First-principles data

crystal	space group	system	experiment	functional	remark	result
RhPt₂Zn₄	I4/mmm, #139	Al_Zn defect, 25% Al substitution	-	r²SCAN	-	electronic DOS in a window of about ±0.4 eV centered on the Fermi energy 0.245 states/eV per atom
Pt₂CuAl	P4/mmm, #123	Zn_Al defect, substituted fraction x = 1/8	-	r²SCAN	-	electronic DOS in a window of about ±0.4 eV centered on the Fermi energy 0.222 states/eV per atom
Ta₅VCr₂	I4/mmm, #139	-	-	GGA-PBEsol	-	electronic DOS in a window of about ±0.4 eV centered on the Fermi energy 1.256 states/eV per atom; modulus of rigidity (Hill average) 44.88 GPa; Young's modulus (Voigt–Reuss–Hill average) 125.9 GPa; highest zone-center phonon frequency of the computed cell 258.3 1/cm; mixing energy relative to V₃Cr and Ta₃Cr in the P4/mmm structure 18.10 meV/atom; Poisson's ratio (Voigt–Reuss–Hill average) 0.403
HfGe2	P3212	Sc substituting for Hf, 1 in 9	-	HSE	-	electronic DOS in a window of about ±0.4 eV centered on the Fermi energy 0.318 states/eV per atom
1T-ZrTe2	P-3m1	Ir substituting for Zr, 1 in 9	-	BEEF-vdW	-	electronic DOS in a window of about ±0.4 eV centered on the Fermi energy 0.295 states/eV per atom
AuCu₅Sn₅Bi	P1, #1	V_Cu⁰ defect (site 3 of 5), 24 atoms/cell	-	r2SCAN+SOC	-	electronic DOS in a window of about ±0.4 eV centered on the Fermi energy 0.374 states/eV per atom
ZrTiSe₄	P2/m, #10	-	-	HSE	doubtful: the average over energy may be far from the value at the Fermi level itself, and can even change the other way	electronic DOS in a window of about ±0.4 eV centered on the Fermi energy 0.055 states/eV per atom
Ru₉Ir₇	P3m1, #156	Au_Ru defect (site 8 of 9), 11.1% Au substitution	-	r²SCAN	-	electronic DOS in a window of about ±0.4 eV centered on the Fermi energy 0.882 states/eV per atom
4Hb-tantalum(IV) sulfide	-	Pt_Ta defect (site 1 of 2), substituted fraction x = 1/12	-	HSE06+D3(BJ)	-	electronic DOS in a window of about ±0.4 eV centered on the Fermi energy 0.371 states/eV per atom
Au₄Ag₃Al	P4/mmm, #123	V_Au⁰ defect (13-fold site), 32 atoms/cell	-	r2SCAN+D4	-	electronic DOS in a window of about ±0.4 eV centered on the Fermi energy 0.277 states/eV per atom
CaNi₃Si₂	P6/mmm, #191	-	-	r2SCAN+rVV10	-	electronic DOS in a window of about ±0.4 eV centered on the Fermi energy 0.528 states/eV per atom
β′-TiCu₄	-	-	-	mTASK	-	electronic DOS in a window of about ±0.4 eV centered on the Fermi energy 0.466 states/eV per atom
Ag₃In₄Sn	P3m1, #156	-	-	BLYP	doubtful	electronic DOS in a window of about ±0.4 eV centered on the Fermi energy 0.370 states/eV per atom
D024 TiPt₃	-	vanadium-on-Ti substitution (site 2 of 2), substituted fraction x = 1/8	-	r²SCAN	-	electronic DOS in a window of about ±0.4 eV centered on the Fermi energy 0.547 states/eV per atom; spin polarization near the Fermi level 18.37 %; total spin moment ms of the cell 1.673 μB; largest single-site spin moment (m_max) 1.764 μB
4H-barium ruthenate	-	Ca_Ba defect (site 1 of 2), substituted fraction x = 1/8	-	BEEF-vdW	-	electronic DOS in a window of about ±0.4 eV centered on the Fermi energy 0.627 states/eV per atom
UPdSb₂	P4/nmm, #129	-	-	PBEsol+SOC	-	electronic DOS in a window of about ±0.4 eV centered on the Fermi energy 1.460 states/eV per atom; largest single-site spin moment (m_max) 1.424 μB; largest orbital moment magnitude on any atom 2.459 μB
FeIr₃	Pm3̄m, #221	Co_Fe defect, substituted fraction x = 1/8	-	GGA-PBEsol	doubtful: the cells may be in different spin or electronic states, so their differences needn't come from the stated change	electronic DOS in a window of about ±0.4 eV centered on the Fermi energy 1.142 states/eV per atom; spin polarization near the Fermi level 11.02 %; total spin moment ms of the cell 7.109 μB; largest single-site spin moment (m_max) 2.418 μB
Ca₂Pt₃CuGa₄	P4̄m2, #115	Sc_Ca defect, substituted fraction x = 1/8	-	r²SCAN	-	electronic DOS in a window of about ±0.4 eV centered on the Fermi energy 0.467 states/eV per atom
UPt5	F-43m	-	-	WC	-	electronic DOS in a window of about ±0.4 eV centered on the Fermi energy 1.352 states/eV per atom; spin polarization near the Fermi level 45.48 %; largest single-site spin moment (m_max) 0.716 μB
Li₈Rh₄AlGa₃	P4̄3m, #215	-	-	LAK	-	electronic DOS in a window of about ±0.4 eV centered on the Fermi energy 0.301 states/eV per atom; mixing energy relative to Li₂RhGa and Li₂RhAl in the F4̄3m structure -1.358 meV/atom
A15 Ti₃Pd	-	Ag_Pd defect, substituted fraction x = 1/8	-	GGA-PBEsol	-	electronic DOS in a window of about ±0.4 eV centered on the Fermi energy 1.300 states/eV per atom
TaNbN₂	P3̄m1, #164	V_N⁰ defect, 36 atoms/cell	-	MS-PBEl	-	electronic DOS in a window of about ±0.4 eV centered on the Fermi energy 0.363 states/eV per atom
NbCo₄Al	F4̄3m, #216	-	-	GGA-PBEsol	-	electronic DOS in a window of about ±0.4 eV centered on the Fermi energy 1.248 states/eV per atom; largest single-site spin moment (m_max) 0.000 μB
keithconnite (Pd₂₀Te₇)	-	Fe_Pd defect (site 1 of 4), substituted fraction x = 1/20	-	LDA	-	electronic DOS in a window of about ±0.4 eV centered on the Fermi energy 0.522 states/eV per atom; spin polarization near the Fermi level -16.48 %; total spin moment ms of the cell 3.214 μB; largest single-site spin moment (m_max) 2.883 μB
L12-ordered CoPt₃	-	-	ordered moment = 1.64 μB (L1_2 ordered, for Co, bulk, chemically ordered, polarized neutron scattering)	TM	-	electronic DOS in a window of about ±0.4 eV centered on the Fermi energy 0.919 states/eV per atom; spin polarization near the Fermi level -19.35 %; largest single-site spin moment (m_max) 2.112 μB
ferrite (iron)	-	Li_Fe defect, substituted fraction x = 1/32	-	GGA-PBEsol	-	electronic DOS in a window of about ±0.4 eV centered on the Fermi energy 0.965 states/eV per atom; spin polarization near the Fermi level 31.23 %; total spin moment ms of the cell 63.61 μB; largest single-site spin moment (m_max) 2.155 μB
In₅Sn₂	C2/m, #12	V_In⁰ defect (site 1 of 3), 28 atoms/cell	-	r²SCAN	-	electronic DOS in a window of about ±0.4 eV centered on the Fermi energy 0.453 states/eV per atom
AuCu2SbS4	I-42m	Ni substituting for Au, 1 in 4	-	GGA-PBEsol	-	electronic DOS in a window of about ±0.4 eV centered on the Fermi energy 0.412 states/eV per atom
AuCu₂GaTe₄	I4̄2m, #121	Si_Ga defect, substituted fraction x = 1/4	-	r²SCAN	-	electronic DOS in a window of about ±0.4 eV centered on the Fermi energy 0.505 states/eV per atom
FePt₃	P4/mmm, #123	Co_Pt defect (site 2 of 2), substituted fraction x = 1/24	-	GGA-PBEsol	-	electronic DOS in a window of about ±0.4 eV centered on the Fermi energy 0.926 states/eV per atom; spin polarization near the Fermi level 0.43 %; largest single-site spin moment (m_max) 3.295 μB
B20 PtAl	P213	Mg substituting for Al, 1 in 16	-	r²SCAN	-	electronic DOS in a window of about ±0.4 eV centered on the Fermi energy 0.269 states/eV per atom
NaIrPb₂O₆	R3, #146	V_Na⁰ defect, 40 atoms/cell	-	r²SCAN	-	electronic DOS in a window of about ±0.4 eV centered on the Fermi energy 0.401 states/eV per atom